{"compound": "orthorhombic Pd3Cu2B", "space_group": "Cmmm", "method": "r2SCAN", "plasma frequency [eV]": 5.52, "rms Fermi velocity [×10⁵ m/s]": 6.75, "resistivity times mean free path [×10⁻¹⁶ Ω m²]": 11.4, "lowest plasma frequency [eV]": 5.32, "highest plasma frequency [eV]": 5.68, "resistivity times mean free path along best axis [×10⁻¹⁶ Ω m²]": 9.82}
{"compound": "TiFe6Ga", "space_group": "P4/mmm", "method": "r2SCAN", "plasma frequency [eV]": 3.58, "rms Fermi velocity [×10⁵ m/s]": 3.80, "resistivity times mean free path [×10⁻¹⁶ Ω m²]": 16.3, "lowest plasma frequency [eV]": 3.06, "highest plasma frequency [eV]": 3.81, "resistivity times mean free path along best axis [×10⁻¹⁶ Ω m²]": 14.0}
{"compound": "hexagonal La2RhAl3", "space_group": "P6_3/mmc", "method": "r2SCAN", "plasma frequency [eV]": 2.92, "rms Fermi velocity [×10⁵ m/s]": 3.21, "resistivity times mean free path [×10⁻¹⁶ Ω m²]": 20.3, "lowest plasma frequency [eV]": 2.81, "highest plasma frequency [eV]": 3.13, "resistivity times mean free path along best axis [×10⁻¹⁶ Ω m²]": 16.2}
{"compound": "orthorhombic YTi", "space_group": "Pbcm", "method": "r2SCAN", "plasma frequency [eV]": 0.49, "rms Fermi velocity [×10⁵ m/s]": 1.43, "resistivity times mean free path [×10⁻¹⁶ Ω m²]": 323, "lowest plasma frequency [eV]": 0.48, "highest plasma frequency [eV]": 0.51, "resistivity times mean free path along best axis [×10⁻¹⁶ Ω m²]": 312}
{"compound": "orthorhombic Sr6IrPt", "space_group": "Amm2", "method": "r2SCAN+rVV10", "plasma frequency [eV]": 2.46, "rms Fermi velocity [×10⁵ m/s]": 3.77, "resistivity times mean free path [×10⁻¹⁶ Ω m²]": 32.6, "lowest plasma frequency [eV]": 1.92, "highest plasma frequency [eV]": 2.80, "resistivity times mean free path along best axis [×10⁻¹⁶ Ω m²]": 27.8}
{"compound": "orthorhombic Sc5TiCo6", "space_group": "Cmmm", "method": "r2SCAN", "plasma frequency [eV]": 4.34, "rms Fermi velocity [×10⁵ m/s]": 5.54, "resistivity times mean free path [×10⁻¹⁶ Ω m²]": 15.1, "lowest plasma frequency [eV]": 4.12, "highest plasma frequency [eV]": 4.55, "resistivity times mean free path along best axis [×10⁻¹⁶ Ω m²]": 13.7}
{"compound": "tetragonal CaTiVIr2", "space_group": "I-4m2", "method": "r2SCAN", "plasma frequency [eV]": 3.24, "rms Fermi velocity [×10⁵ m/s]": 3.21, "resistivity times mean free path [×10⁻¹⁶ Ω m²]": 16.1, "lowest plasma frequency [eV]": 3.21, "highest plasma frequency [eV]": 3.26, "resistivity times mean free path along best axis [×10⁻¹⁶ Ω m²]": 15.6}
{"compound": "tetragonal LaYB12", "space_group": "P4/mmm", "method": "r2SCAN", "plasma frequency [eV]": 5.81, "rms Fermi velocity [×10⁵ m/s]": 10.6, "resistivity times mean free path [×10⁻¹⁶ Ω m²]": 15.6, "lowest plasma frequency [eV]": 5.65, "highest plasma frequency [eV]": 5.89, "resistivity times mean free path along best axis [×10⁻¹⁶ Ω m²]": 15.2}
{"compound": "tetragonal Mg5Au4In", "space_group": "P4/mmm", "method": "r2SCAN", "plasma frequency [eV]": 7.87, "rms Fermi velocity [×10⁵ m/s]": 12.7, "resistivity times mean free path [×10⁻¹⁶ Ω m²]": 10.5, "lowest plasma frequency [eV]": 6.91, "highest plasma frequency [eV]": 8.31, "resistivity times mean free path along best axis [×10⁻¹⁶ Ω m²]": 9.43}
{"compound": "monoclinic Y6P5F", "space_group": "C2/m", "method": "r2SCAN", "plasma frequency [eV]": 3.51, "rms Fermi velocity [×10⁵ m/s]": 6.29, "resistivity times mean free path [×10⁻¹⁶ Ω m²]": 25.7, "lowest plasma frequency [eV]": 3.25, "highest plasma frequency [eV]": 3.70, "resistivity times mean free path along best axis [×10⁻¹⁶ Ω m²]": 23.6}
{"compound": "orthorhombic CaAu3Bi", "space_group": "Cmcm", "method": "r2SCAN", "plasma frequency [eV]": 4.63, "rms Fermi velocity [×10⁵ m/s]": 6.55, "resistivity times mean free path [×10⁻¹⁶ Ω m²]": 16.3, "lowest plasma frequency [eV]": 4.05, "highest plasma frequency [eV]": 5.30, "resistivity times mean free path along best axis [×10⁻¹⁶ Ω m²]": 12.2}
{"compound": "cubic TiFeNiGa", "space_group": "F-43m", "method": "r2SCAN", "plasma frequency [eV]": 3.25, "rms Fermi velocity [×10⁵ m/s]": 3.42, "resistivity times mean free path [×10⁻¹⁶ Ω m²]": 16.7}